Computed values

Calculations on W2SeTe3 [P3m1, No. 156] (+3.6% isotropic strain within the (0001) plane) with rVV10 yield a perpendicular strain ε⊥ along the (0001) normal of -1.853 %. With GFN1-xTB (tight binding), we obtain for Ge3Si5 [Amm2, No. 38] (+4.5% isotropic strain within the (001) plane) a lowest zone-center optical phonon frequency (negative if imaginary) of 69.95 cm⁻¹. With PBEsol, we obtain for zinc-blende CdSe a calculated Eg of 0.44 eV. In experiments on it, the band gap is 1.7 eV (zincblende, 300 K). With PBEsol, we obtain for TlGaPAs [Pmm2, No. 25] (-0.75% isotropic strain within the (001) plane) a lowest zone-center optical phonon frequency (negative if imaginary) of 47.35 cm⁻¹. With PBE, we obtain for HoFe3Ge2 [P6/mmm, No. 191] a formation energy from the elements of -0.36 eV atom⁻¹. Calculations on an atomically thin sheet of MoS2 (isotropic in-plane strain of +1.6%) with GFN1-xTB (tight binding) yield a lowest zone-center optical phonon frequency (negative if imaginary) of 234.7 cm⁻¹. Calculations on α-cristobalite SiO2 [P41212] with r2SCAN (remark: doubtful: it includes the strain energy of another functional's geometry) yield a relative total energy (C2221 phase taken as zero) of -2.89 meV/atom. With EAM (force field), we obtain for hcp Co [P63/mmc, No. 194] a Hill shear modulus of 66.67 GPa, a Hill Young's modulus EH of 179.0 GPa, a C11 of 264.9 GPa, a C12 of 158.8 GPa, a C13 of 124.0 GPa and a C33 of 362.2 GPa. In the lab, it shows a shear modulus of 75 GPa, a Young's modulus of 210 GPa (in tension), a C11 of 307 GPa (hexagonal, single crystal, 298 K, adiabatic), a C12 of 165 GPa (hcp, single crystal, 298 K, adiabatic), a C13 of 103 GPa (hcp) and a C33 of 358.1 GPa (hcp, single crystal, 298 K).